At the r2SCAN+rVV10 level, C11H10Cl2N2 (space group Cc) shows an electrons per atom (filled shells, Cl 3p) of 5.1 and a band centre from the valence band top (filled shells, Cl 3p) of -3.34 eV.
According to r2SCAN+rVV10 shifted to the HSE06 gap, Cs3Zr7BCl20 (space group R-3c) has a refractive index at long wavelengths of 2.23, an electronic permittivity of 4.96, a refractive index at 589 nm of 2.38, a birefringence at long wavelengths of 0.017, a birefringence at 589 nm of 0.025 and an onset of direct absorption at 1 per μm of 1.94 eV.
At the r²SCAN level, Ca2RhCuGa (space group Imm2) shows a resistivity times mean free path along worst axis of 29.3 ×10⁻¹⁶ Ω m².
At the r²SCAN level, Sr2(HF)2(HF2)2(PF6)F (space group P4122) shows an energy above hull of 0.0 meV/atom, a cohesive energy of 4.21 eV/atom and a density of 3.12 g/cm³.
According to r²SCAN, SrRh2H8 (space group Cmmm) has a volume of 8.1 Å³ per atom.
According to r²SCAN, Y4Ni2Zn5 (space group P2/m) has a volume of 20.0 Å³ per atom.
According to r2SCAN+U, ZnV3O(PO4)3 (space group P21) has a magnetisation of 0.29 T.
At the r²SCAN level, Rh2RuO6 (space group P42/mnm) shows a net magnetic moment of 0.00 μB per atom.
At the r2SCAN shifted to the HSE06 gap level, BaMgO2 (space group Cmcm) shows an onset of direct absorption at 1 per μm of 5.41 eV, a calculated onset above band gap of 0.73 eV, an onset of direct absorption at 10 per μm of 6.02 eV, a direct absorption at 589 nm of 0.00 per μm and an efficiency of an ideal solar cell 0.5 μm thick by direct absorption of 0.0 %.
At the r²SCAN level, Ce2PuN3 (space group Immm) shows a states at Fermi level with spin-orbit coupling of 0.62 per eV per atom.
At the r²SCAN level, CaAu4Ge2 (space group C2/m) shows a states at Fermi level with spin-orbit coupling of 0.20 per eV per atom.
According to r2SCAN+rVV10, Fr2CaSnCl6 (space group Fm-3m) has a field gradient Vzz (Fr) of 0.00 ×10²¹ V/m², a field gradient Vzz (Ca) of 0.00 ×10²¹ V/m², a field gradient Vzz (Sn) of 0.00 ×10²¹ V/m², a field gradient Vzz (Cl) of 6.01 ×10²¹ V/m², a field gradient's asymmetry (Cl) of 0.00 and a quadrupole coupling size (Cl) of 11.9 MHz.
According to r²SCAN, Nb2Fe3Ru (space group P63/mmc) has a calculated band gap of 0.00 eV.
According to GW (G₀W₀@HSE06), TaMnRuGe (space group F-43m) has a quasiparticle weight at valence top of 0.77 and a quasiparticle weight at conduction bottom of 0.81.
At the HSE06 level, Sr2CdI6 (space group P-31m) shows a calculated least direct gap of 3.41 eV, a calculated band gap with spin-orbit coupling of 3.13 eV and a calculated least direct gap with spin-orbit coupling of 3.13 eV.
At the r²SCAN level, Sc3AgC (space group R-3c) shows a site moments (Sc) of 0.07 μB.
According to r²SCAN, NiPtZn2 (space group I4/mmm) has an electrons per atom (filled shells, Ni 3d) of 9.1, a band centre from the Fermi level (filled shells, Ni 3d) of -1.45 eV, an electrons per atom (filled shells, Pt 5d) of 9.3, a band centre from the Fermi level (filled shells, Pt 5d) of -3.64 eV, an electrons per atom (filled shells, Zn 3d) of 10 and a band centre from the Fermi level (filled shells, Zn 3d) of -7.42 eV.
According to r2SCAN + spin-orbit coupling, ordered Mg0.5Cd0.5Se0.5S0.5 (space group P3m1) has a valence spin splitting of 0.00 meV, a conduction spin splitting of 0.00 meV and a conduction spin splitting coefficient α of 0.12 eV Å.
At the r²SCAN level, La2Ir3ZnAl4 (space group P-4m2) shows a resistivity times mean free path along worst axis of 22.4 ×10⁻¹⁶ Ω m².
According to r²SCAN, Zr6ON (space group R32) has a mean Bader basin volume (Zr) of 20.4 Å³, a mean Bader basin volume (O) of 10.4 Å³ and a mean Bader basin volume (N) of 12.0 Å³.
According to r²SCAN, BaPr2FeS5 (space group I4/mcm) (remark: 4f levels left out) has an energy above hull of 11 meV/atom, a density of 4.95 g/cm³ and a net moment without 4f moments of 0.00 μB per formula unit.
At the r2SCAN+rVV10 level, Sr8PtN4 (space group R-3m) shows a volume of 27.4 Å³ per atom.
At the r²SCAN level, MnFe5Rh6 (space group Cmmm) shows a net magnetic moment of 2.27 μB per atom.
At the r2SCAN+U+rVV10 level, LiMoCl6 (space group P1) shows a mean Bader basin volume (Li) of 3.4 Å³, a mean Bader basin volume (Mo) of 11.3 Å³ and a mean Bader basin volume (Cl) of 28.4 Å³.